Compound  Case  Method  Remark  Result
decomposition of surface-bound CF3CO to surface-bound CF2CO and fluorine adatom on Rh(100)  -  optB88-vdW//rev-vdW-DF2  the same calculation in rev-vdW-DF2 missed its lab check  activation barrier from the adsorbed reactant 1.08 eV
N2O* → NO* + N* step on ruthenium(0001) carrying 3.1 preadsorbed N,N'-dimethylacetamidinate (Me-amd) ligands per nm²  1.59 nm² cell, Me-amd: N,N'-dimethylacetamidinate  r2SCAN+rVV10//rev-vdW-DF2  the same calculation in rev-vdW-DF2 missed its lab check on clean surfaces' barriers  activation barrier from the adsorbed reactant 0.27 eV; energy of the transition state relative to the gas-phase reactant -1.22 eV
decomposition of surface-bound CH3CH2CHCH2 to surface-bound CH3CHCHCH2 and hydrogen adatom on Ir(100)  -  RPBE//rev-vdW-DF2  -  activation barrier from the adsorbed reactant 0.42 eV; energy of the transition state relative to the gas-phase reactant -0.18 eV
elementary step HCOOH(ads) → COOH(ads) + H(ads) on Mo(110) at a toluene precoverage of 1.1 nm⁻²  1.75 nm² of surface per periodic cell  optB88-vdW//rev-vdW-DF2  the same calculation in rev-vdW-DF2 missed its lab check on clean surfaces' barriers; the barrier may be too high, as the path starts above the reactants' lowest state  activation barrier from the adsorbed reactant 0.44 eV; reverse activation barrier from the separately adsorbed products 0.84 eV
the reaction Cu(P(CH3)3)(Cp)* → Cu(P(CH3)3)* + (Cp)* on Al-terminated θ-CuAl2(001) precovered with 21.9 Cu per nm²  1.83 nm² cell  RPBE//rev-vdW-DF2  an adsorbate's ring lies on the surface, and has nearly left its metal; it may split as it lands; the layer has a lower arrangement that the search missed; the saddle has no imaginary mode on a rigid slab; the layer is metastable  activation barrier from the adsorbed reactant 0.04 eV